1. hexagonal MgHfB4 (space group No. 191): DFT (r2SCAN) calculated E_gap with SO coupling 0.00 eV
2. monoclinic ScNb3Mn8 (space group No. 8): DFT (r2SCAN) ρλ figure of merit along the worst transport axis 63.1 ×10⁻¹⁶ Ω m²
3. cubic Ti7SiN8 (space group No. 225): DFT (r2SCAN) mean Ti Bader volume 7.9 Å^3, mean Si Bader volume 3.2 Å^3, mean N Bader volume 11.3 Å^3
4. monoclinic LiRuF4 (space group No. 14): r2SCAN shifted to the HSE06 gap n_∞ 1.80, high-frequency dielectric constant 3.24, refractive index n (λ = 589 nm) 1.91, Δn (long-wavelength limit) 0.176, 589 nm birefringence 0.311, Abbe value 5.6